First-principles data

r2SCAN+rVV10 gives LiSbF6 (space group R-3) a density of 4.19 g/cm³, an energy above competing phases of -149 meV/atom and a cohesive energy of 3.99 eV/atom.
r2SCAN meta-GGA gives SrSnWO5 (space group Pnma) a density of 6.91 g/cm³ and a cohesive energy of 5.77 eV/atom.
r2SCAN+rVV10 gives Tl3AlSe4 (space group I-42m) a density of 7.29 g/cm³, an energy above competing phases of 6 meV/atom and a cohesive energy of 3.32 eV/atom.
r2SCAN meta-GGA predicts that Li2TiF6 (space group P42/mnm) has a density of 3.08 g/cm³, an energy above competing phases of -52 meV/atom and a cohesive energy of 4.96 eV/atom.
r2SCAN meta-GGA predicts that PrHoAl4 (space group P6/mmm) has a density of 5.24 g/cm³ and a states at Fermi level of 0.44 per eV per atom.
r2SCAN meta-GGA predicts that YCuAs2 (space group P4/nmm) has a density of 6.72 g/cm³, an energy above competing phases of -23 meV/atom, a cohesive energy of 4.37 eV/atom and a states at Fermi level of 0.19 per eV per atom.
r2SCAN+U predicts that LiBa2MoO6 (space group Fm-3m) has a density of 5.78 g/cm³, an energy above competing phases of 82 meV/atom and a states at Fermi level of 0.52 per eV per atom.
r2SCAN meta-GGA predicts that RhAuZn2 (space group P4/mmm) has a density of 12.43 g/cm³, an energy above competing phases of 23 meV/atom, a cohesive energy of 3.33 eV/atom and a states at Fermi level of 0.32 per eV per atom.
DFT (PBEsol) predicts that Re2RuOs2 (space group Ama2) has a density of 20.24 g/cm³ and a states at Fermi level of 0.70 per eV per atom.
r2SCAN meta-GGA predicts that YMn2Si2 (space group I4/mmm) has a density of 5.36 g/cm³, an energy above competing phases of -49 meV/atom, a cohesive energy of 4.61 eV/atom and a states at Fermi level of 0.38 per eV per atom. Measurements on it find a density of 5.18 g/cm³ (ThCr2Si2 type, powder, 293 K, from lattice constants, neutron diffraction).
r2SCAN+rVV10 gives ThOSe (space group P4/nmm) a density of 9.52 g/cm³, an energy above competing phases of -109 meV/atom and a cohesive energy of 7.24 eV/atom. Measurements on ThOSe (P4/nmm) find a density of 9.49 g/cm³ (PbFCl type, X-ray density, X-ray diffraction).
r2SCAN meta-GGA gives NaTlHgF6 (space group I4mm) a density of 7.36 g/cm³, an energy above competing phases of 45 meV/atom and a cohesive energy of 3.04 eV/atom.
r2SCAN meta-GGA predicts that ScInO3 (space group R-3) has a density of 5.65 g/cm³ and a cohesive energy of 5.81 eV/atom.
r2SCAN meta-GGA gives Mn2Co2NiSb2 (space group P-4m2) a density of 8.40 g/cm³, an energy above competing phases of 51 meV/atom, a cohesive energy of 3.87 eV/atom and a states at Fermi level of 0.33 per eV per atom.
r2SCAN+rVV10 gives MgGe14MoO32 (space group Cmmm) a density of 6.04 g/cm³, an energy above competing phases of 25 meV/atom and a cohesive energy of 5.20 eV/atom.
r2SCAN+rVV10 gives CdCl2-type MgCl2 a density of 2.38 g/cm³, an energy above competing phases of -1445 meV/atom and a cohesive energy of 3.71 eV/atom. In the lab, it shows a density of 2320 kg/m³ (hexagonal, 298 K) and a cohesive energy of 256.9 kcal/mol.